Calculated properties

Formula  Symmetry  System  Method  Remark  ΔEf [eV]
C15 CaAl2  Fd-3m  neutral Al-on-Ca antisite, 24-atom cell, Al-rich  SevenNet-l3i5 (machine-learned potential)  -  0.60
ordered Ga0.125Al0.875N  Pm  neutral N-site vacancy (VN) (site 3 of 8), 32 atoms per supercell, pure elements as reference  r2SCAN  doubtful: it includes the strain energy of another functional's geometry  6.76
ordered W0.25Mo0.75S1.5Se0.5  P-6m2  neutral antisite S on the Mo sublattice (SMo) (site 2 of 2), 36 atoms per supercell, pure elements as reference  PBE+D3(BJ)  -  5.66
tantalum tungsten molybdenum phosphide (TaWMo5P7)  P3m1  neutral Mo-site vacancy (VMo) (site 4 of 5), 42 atoms per supercell, pure elements as reference  PET-OMat-S (machine-learned potential)  -  2.45
Cd5ZnO6  P-3m1  neutral Cd vacancy (site 1 of 3), 36-atom cell, from the pure elements  PBE+D3(BJ)  doubtful: it includes the strain energy of another functional's geometry  4.13
ordered GeS0.5Se0.5  Pmn2_1  neutral antisite Ge on the Se sublattice (GeSe), 32 atoms per supercell, pure elements as reference  rev-vdW-DF2  -  1.99
molybdenum nitride (MoN)  P6_3/mmc  neutral O in an interstitial position (O_i), 32-atom simulation cell, N-rich chemical potentials  LDA  doubtful: it includes the strain energy of another functional's geometry  1.17
HfTaSi2  P4/mmm  neutral Hf-on-Ta antisite, 32-atom cell, from the pure elements  MACE-MPA-0 (machine-learned potential)  -  -1.00
ordered AlSe0.75S0.25  Cm  neutral antisite Al on the S sublattice (AlS), 32 atoms per supercell, pure elements as reference  PET-OMat-S+D3(BJ) (machine-learned potential)  -  4.39
ordered Ge0.875Si0.125  R3m  neutral Ge-site vacancy (VGe) (site 2 of 7), 32-atom simulation cell, Ge-rich chemical potentials  PBEsol  doubtful  2.16
ordered AlSe0.5S0.5  -  neutral Se-site vacancy (VSe) in a sheet, 36 atoms per supercell, pure elements as reference  PBEsol  -  2.69
Mo1 S2 Te2 V1  P3m1  neutral Te-site vacancy (v_Te) (next to 3 Mo), 24 atoms per supercell, pure elements as reference  LDA  doubtful: it includes the strain energy of another functional's geometry  2.40
Mg1 S1 Sn1 Te1  R3m  neutral antisite S on the Te sublattice (STe), 28 atoms per supercell, pure elements as reference  LDA  doubtful: it includes the strain energy of another functional's geometry  -0.55
ordered In0.125Ga0.875Se  P3m1  neutral Li in an interstitial position (Li_i), 48 atoms per supercell, pure elements as reference  LDA  doubtful: it includes the strain energy of another functional's geometry  -0.45
Heusler LiAg2In  Fm-3m  neutral Li-site vacancy (VLi), 32 atoms per supercell, pure elements as reference  PET-MAD-S 1.6 (machine-learned potential)  -  1.41
tin silicide (SnSi2)  C2/m  neutral antisite Sn on the Si sublattice (SnSi) (next to 3 Si and 1 Sn), 36-atom simulation cell, Sn-rich chemical potentials  PET-OMAD-S (machine-learned potential)  -  0.31
ZrP  Fm-3m  neutral Zr vacancy, 32-atom cell, P-rich  SCAN  doubtful: it includes the strain energy of another functional's geometry  0.06
silver iodide (AgI)  I-4m2  neutral Ag-site vacancy (VAg), (001) biaxial strain ε = +3%, 32-atom cell, Ag-rich limit  optB86b-vdW  doubtful: it includes the strain energy of another functional's geometry  0.60
ordered Mg0.25Cd0.5Zn0.25S  P3m1  neutral S-site vacancy (VS) (next to 1 Cd and 3 Zn), 32 atoms per supercell, pure elements as reference  PBEsol  -  3.22
ordered Si0.25Ge0.75S2  C2  neutral S-site vacancy (VS) (site 3 of 4), 24 atoms per supercell, pure elements as reference  PBE  -  1.57
vanadium tantalum niobium carbide (VTaNbC3)  P3m1  neutral C self-interstitial (C_i), 24 atoms per supercell, pure elements as reference  PBEsol  -  3.32
Mo1 S1 Se1  P-6m2  neutral antisite Mo on the Se sublattice (MoSe), 24 atoms per supercell, pure elements as reference  PET-OMat-S (machine-learned potential)  doubtful: it includes the strain energy of another functional's geometry  4.55
ordered Mg0.5Zn0.5O  P3m1  neutral antisite Zn on the Mg sublattice (ZnMg) (site 2 of 2), 32 atoms per supercell, pure elements as reference  PBEsol  -  2.40
Ag2 Ba2 C1 S1  P-6m2  neutral Ba-site vacancy (VBa), 24 atoms per supercell, pure elements as reference  PBEsol  -  1.65
Li3Mg3Hg2 intermetallic  P-6m2  neutral Li-site vacancy (VLi), 24 atoms per supercell, pure elements as reference  PBEsol  -  0.92
ordered Al0.75Ga0.25P  P-43m  neutral antisite P on the Ga sublattice (PGa), 32 atoms per supercell, pure elements as reference  r2SCAN  doubtful: it includes the strain energy of another functional's geometry  2.94
GeSi7  P-43m  neutral Ge vacancy, 32-atom cell, Ge-rich  PET-OMAD-S (machine-learned potential)  -  3.43
tantalum titanium boride (TaTiB4)  P6/mmm  neutral Ta-site vacancy (VTa), 24 atoms per supercell, pure elements as reference  PBEsol  -  2.88
platinum nickel silicide (Pt3Ni5Si8)  Cm  neutral Si-site vacancy (VSi) (site 2 of 6), 32 atoms per supercell, pure elements as reference  PBE  -  1.57
Al3 C4 O4 V3  Pm  neutral C-site vacancy (v_C) (site 2 of 4), 28 atoms per supercell, pure elements as reference  optB88-vdW  doubtful: it includes the strain energy of another functional's geometry  1.15
Bi1 Sb1 Te3  C2/m  neutral antisite Te on the Sb sublattice (TeSb), 30 atoms per supercell, pure elements as reference  MACE-MPA-0+D3(BJ) (machine-learned potential)  -  0.63
ordered ZnS0.25Se0.25Te0.5  P3m1  neutral antisite S on the Te sublattice (STe) (site 2 of 2), 32 atoms per supercell, pure elements as reference  LAK  doubtful: it includes the strain energy of another functional's geometry  -1.02